DFT results

r2SCAN gives CaCl4I2RbV (space group No. 5) a ⟨dNN⟩ for Cl of 2.373 Å and a ⟨dNN⟩ for I of 2.858 Å.
HSE06+D3 gives ClF3O6Te4 (space group No. 1) a ⟨dNN⟩ for Cl of 2.388 Å.